Computed values

* CsK8Br (R3m), (01-12) face: r²SCAN+rVV10 surface energy 0.1 J/m²
* Ca2BeSiF2 (P6_3/mmc): HSE06 theoretical least direct gap 1.14 eV
* La3MgSb5 (P6_3/mcm), (10-10) face: r2SCAN surface energy 0.5 J/m²
* La2RhIrB2 (P2_1): r2SCAN resistivity at 300 K 97 μΩ cm
* Ruddlesden-Popper SrLa2Al2O7: r2SCAN theoretical band gap 3.3 eV
* MgBeSn2P4 (I-4): a model fitted to full electron-phonon transport (PBEsol, on bands fitted to HSE06's, with spin-orbit coupling) peak power factor with electrons 18 μW/(cm K²)
* PbRu2O6 (P-31m): r2SCAN net moment 0.0 μB per atom
* Y3NiRh2 (P-3m1): r2SCAN volume 20 Å³ per atom